Compound & Case & Method & Remark & E_b = E_slab + E_atom − E_slab+atom [eV] \\
\hline
isolated Re adatom on clean wurtzite ZnO(101̄0) & unreacted with the surface & r2SCAN+rVV10 & this method missed its lab check; rests on an intact structure that is metastable against reacting with the surface & 2.16 \\
a single Al adatom on Mo(110), with half a layer of O in threefold hollows (2×1) & including any reaction with the surface & RPBE & the same calculation in r2SCAN+rVV10 missed its lab check; it reacts with the surface, and a lower structure may well be missing & 2.78 \\
single Co atom adsorbed on the Cl-passivated Si(100)-2×1 surface with one Cl per dimer atom & including any reaction with the surface & r2SCAN+rVV10 & this method missed its lab check; an atom lies within the surface; it reacts with the surface, and a lower structure may well be missing & 3.48 \\
a single Pd adatom on Pt(111) & unreacted with the surface & r2SCAN+rVV10 & this method missed its lab check; the program warned about an electronic state & 3.78 \\
a single In adatom on monolayer MoSe2 & unreacted with the surface & DFT-PBEsol & the same calculation in r2SCAN+rVV10 missed its lab check & 1.21 \\
single W adatom on uncoated NiAl(110) & unreacted with the surface & r2SCAN+rVV10 & this method missed its lab check & 4.21 \\
single Re adatom on β-Si3N4(10-10) with 4.5 NH2 and 4.5 NH per nm² & unreacted with the surface & DFT-PBEsol & the same calculation in r2SCAN+rVV10 missed its lab check & 0.67 \\